Calculated properties

According to GGA-PBE, a (010) film of TiPtSi2 (about 9 Å thick (on the ordered crystal's own axes), with Ge for the outermost Si) has a work function of 4.55 eV.
At the GGA-PBE level, a ZrTiSi2(100) slab (space group Pmn21, no. 31) (5.6 Å film) shows a work function of 3.65 eV.
At the DFT-LDA level, a CuBi2(101) slab (space group I4/mcm, no. 140) (6.6 Å film) shows a work function of 4.41 eV.
According to rev-vdW-DF2, a HfTiN2(010) slab (space group Pmmn, no. 59) (4.4 Å film) has a work function of 2.90 eV.
At the GGA-PBEsol level, the (010) surface of Ir2Se3 (space group Pbcn) (6.3 Å film) shows a work function of 5.12 eV.
At the PBE+D3(BJ) level, a nanosheet of WTiS2Se2 (space group Cm, no. 8) (1 layer) shows a work function of 5.73 eV.
At the rev-vdW-DF2 level, a marcasite-type RuTe2(100) slab (space group Pnnm, no. 58) (13.4 Å film) shows a work function of 4.02 eV.
At the GGA-PBEsol level, a Na2HgSn(110) slab (space group F-43m, no. 216) (5.1 Å film) shows a work function of 2.68 eV.
At the GGA-PBE level, a (111) film of NiSi2 (about 9 Å thick, with Pt for the outermost Si) shows a work function of 5.07 eV.
At the revPBE level, a Sb_Ge center in a sheet of GeSe (1 in 16) shows a work function of 3.29 eV.
At the vdW-DF2 level, a NaTl(110) slab (space group Pm-3m, no. 221) (13.6 Å film) shows a work function of 2.75 eV.
At the r²SCAN level, a MgZn2-type BaMg2(10-10) slab (5.7 Å film) shows a work function of 2.37 eV.